{"compound": "Hg2Zn3Se3Te2", "space_group": "Cm, No. 8", "system": "Fe_Zn center (site 1 of 3), 1 in 9", "method": "DFT-r2SCAN", "calculated widest gap near the Fermi level [eV]": 0.238, "calculated gap between filled and empty levels [eV]": 0.238}
{"compound": "Mg2AgO6I", "space_group": "R3, No. 146", "system": "Mg_i^{×} center, 40-atom cell", "method": "DFT-r2SCAN", "calculated widest gap near the Fermi level [eV]": 1.163, "calculated gap between filled and empty levels [eV]": 1.037}
{"compound": "Cs5HBr4", "space_group": "Fmmm, No. 69", "system": "Cl_Br center (site 2 of 2), 1 in 12", "method": "DFT-r2SCAN", "remark": "doubtful: the cells may differ in a second way, such as a distortion that only some of them made, so their differences needn't come from the stated change", "calculated widest gap near the Fermi level [eV]": 3.103, "calculated gap between filled and empty levels [eV]": 3.103}
{"compound": "wolframite-type MgWO4", "space_group": "P2/c, No. 13", "system": "Zr_W center, 1 in 4", "method": "DFT-r2SCAN", "calculated widest gap near the Fermi level [eV]": 2.916, "calculated gap between filled and empty levels [eV]": 0.581, "lab value": "undoped MgWO4 (wolframite, P2/c): band gap = 4.06 eV (direct, optical absorption)"}